Compound; Space group; Functional; Lowest optical phonon at the zone centre (negative if imaginary) [cm⁻¹]
Al₇P₂As₃Sb₂; R3m, no. 160; PET-MAD-S 1.6 (machine-learned potential); 37.09
LaPtAl₄Ge₂; R3̄m, no. 166; PBEsol; 61.98